- rhombohedral InGa2Al2As5 (R3m): PBEsol lowest zone-center optical phonon frequency (negative if imaginary) 37.96 1/cm
- monoclinic Cs3KPb2O6 (Pm): PBEsol volumetric mass density 6.188 g/cc, mean NN distance 2.354 Å, a 6.590 Å, unit-cell parameter b 6.056 Å, lattice parameter c 6.847 Å, β (conventional cell) 111.4 degrees
- InP3 (R-3m), neutral P interstitial, 32-atom cell, In-rich: PBE energy of formation 2.15 eV
- cotunnite-type CaH2, (010)-oriented surface, film thickness 5.3 Å: PBE EA 1.02 eV
- Nb2CS2, point defect Sb_Nb in a sheet, 1 in every 14 substituted: PBE density of states within about 0.4 eV of the Fermi energy 0.291 states/eV per atom
- Sc2O2S (P63/mmc), neutral O vacancy, 30-atom cell, from the pure elements: PBE (remark: doubtful: it includes the strain energy of another functional's geometry) energy of formation 5.74 eV
- In2Al2Se3Te3, ultrathin sheet: PBE a 3.980 Å, unit-cell parameter b 7.121 Å, thickness t measured between outermost atomic centres 7.085 Å
- orthorhombic CoP (Pnma), (001)-oriented surface, film thickness 13.7 Å: PBEsol specific surface energy 1.78 J/m^2